{"compound": "F-43m SiGe host with vanadium incorporated at 1.56% of the germanium lattice positions (3.7×10²⁰ cm⁻³)", "system": "ordered alloy, periodically repeated neutral dopants, lattice constants fixed at the undoped r2SCAN values, no SOC", "method": "LAK on r²SCAN geometries", "remark": "the same calculation in HSE06 missed its lab check", "m_opt (pristine host, rigid-band model, equal hole density) [mₑ]": 0.314, "unscreened plasma frequency ħω_p (rigid-band model of the undoped host, same hole density) [eV]": 1.27}